DFT results

PBEsol run on MgB₄ (Pnma, no. 62), Cu(Mg), substituted fraction x = 1/8 finished: energy of substitution = 1.86 eV